TlInP2Se6 (P-1) by r2SCAN+rVV10 → crystal cohesive energy 3.20 eV atom⁻¹
Cu2MnAl Heusler alloy by r2SCAN+rVV10 → crystal cohesive energy 4.09 eV atom⁻¹
elemental lead (Fm-3m) by DFT-r2SCAN → crystal cohesive energy 2.82 eV atom⁻¹; vs observed: cohesive energy 195 kJ/mol (enthalpy of atomisation)
monoclinic dicopper tin trisulfide by r2SCAN+rVV10 → crystal cohesive energy 3.92 eV atom⁻¹
geikielite (magnesium titanium trioxide) (R-3) by r2SCAN+rVV10 → crystal cohesive energy 6.35 eV atom⁻¹
C15 NbCr2 (Fd-3m), on the r2SCAN structure by RPA → crystal cohesive energy 4.80 eV atom⁻¹
antiferroelectric orthorhombic sodium metaniobate (Pbcm) by DFT-r2SCAN → crystal cohesive energy 5.94 eV atom⁻¹
BaHgSe2 (Pmc21) by DFT-r2SCAN → crystal cohesive energy 3.25 eV atom⁻¹